DFT results

adsorbed RuF₅ on the mixed Ru/Si-terminated (110) surface of CsCl-type RuSi with a precoverage of 10.3 F atoms per nm², slab area 0.97 × 10⁻¹⁴ cm² per cell | rev-vdW-DF2 (remark: the surface itself rearranges; the layer rearranges into a lower form than its reference; an adsorbed state may be short-lived; the layer has a lower arrangement that the search missed; the search may have missed a lower arrangement of the layer; may include a further rebuilding of the surface; the layer is metastable) | shortest bond from adsorbate Ru to surface Si 2.45 Å | shortest bond from adsorbate Ru to surface Ru 2.94 Å | shortest bond from adsorbate F to surface Si 1.66 Å | shortest bond from adsorbate F to surface Ru 2.09 Å | longest Ru-F bond length within the adsorbate 2.18 Å